DFT results

Formula, Symmetry, Theory, K_0 [GPa]
Heusler GaNbNi2, No. 225, r²SCAN, 203
Sr10MnRu4O20, I4/m, r²SCAN, 138
HfSeTa, No. 129, r²SCAN, 59
AlCdCuS3, No. 20, r²SCAN+rVV10, 79
LuAP (AlLuO3), -, r²SCAN+rVV10, 226
AgBiNa, No. 187, r²SCAN, 40
Si2TaZr3, No. 42, r²SCAN+rVV10, 155
MgN4Ti3, No. 221, r²SCAN+rVV10, 274
Re2Si, No. 139, r²SCAN, 340
CsSe2Sm, No. 166, r²SCAN+rVV10, 39
AuO24Sn11, No. 10, r²SCAN, 200
Li5Nb6O18, No. 1, r²SCAN, 106
BaGe4O9, No. 150, r²SCAN+rVV10, 102
GeO4Ti, No. 65, r²SCAN, 241
C4Nb3Zr, No. 166, r²SCAN, 291
Ta3W2Mo4, P-3m1, r²SCAN+rVV10, 268
Fe3Pd13, Im-3m, r²SCAN, 186
InGeTe3, P-31m, r²SCAN, 18
BiCu3Se4, I-42m, r²SCAN+rVV10, 67
K4P2Zn, No. 166, r²SCAN, 19
Co3Fe3Ga2, No. 47, r²SCAN, 174
Fe3Al2Si4, Cmcm, r²SCAN, 191
Ba2CrNbO6, No. 194, r²SCAN, 149
Ba3MnNb2O9, No. 164, r²SCAN, 143
ErGa2Sm2, No. 127, r²SCAN, 64
Al24ScTi7, No. 123, r²SCAN, 112
SSbSc2, No. 166, r²SCAN, 84
SmThPo6, Amm2, r²SCAN+D4, 38
BaRhSn4, No. 63, r²SCAN, 62
Ag4Al4Sc3, No. 71, LDA, 104
AlTa2O6, P42/mnm, r²SCAN, 259
Ag4AlCa, No. 65, r²SCAN, 78